Computed values

- rhombohedral lithium niobate (11-20)/rhombohedral zinc hexafluorostannate (11-20): r2SCAN+rVV10 with HSE06 band edges valence offset (film less substrate) 1.57 eV, conduction offset (film less substrate) 0.28 eV
- cubic rubidium hexachlorostannate (111)/cubic thorium dioxide (111): r2SCAN+rVV10 with HSE06 band edges valence offset (film less substrate) -1.29 eV, conduction offset (film less substrate) -3.54 eV
- gallium arsenide (001) with a scandium antimonide overlayer: r2SCAN with HSE06 band edges (remark: this method failed its lab check) electron barrier 0.58 eV, hole barrier 0.64 eV
- F-43m BAs(110) on Pna21 BiInO3(010): r2SCAN+rVV10 work of separation 2.07 J/m², shortest distance across 1.42 Å, interface dipole 1.02 eV
- Pb(001) on Al2O3(11−20) (corundum structure): r2SCAN+rVV10 (remark: this method failed a lab check: a work of adhesion's change between two substrates) work of separation 0.45 J/m², work of adhesion (at most twice the metal's surface energy) 0.45 J/m², contact angle 92 degrees [experimental value: Pb on Al2O3 (α): work of adhesion = 0.19 J/m² ((0001) face, liquid metal, in Ar + H2, sessile drop contact angle)]
- interface between crystalline Hf3AlC4 and hafnium oxide, with 2 interfacial O atoms per nm²: r2SCAN with HSE06 band edges (remark: a learned potential made the glass; doubtful) hole barrier 4.405 eV
- Y3Si5 on Si(001), with segregated S: r2SCAN with HSE06 band edges (remark: this method failed its lab check) electron barrier 0.40 eV, hole barrier 0.72 eV
- rhombohedral cadmium cyanamide (01-12)/hafnium oxide (010) [Pbca]: r2SCAN+rVV10 work of separation 1.03 J/m², shortest distance across 2.20 Å, interface dipole -0.78 eV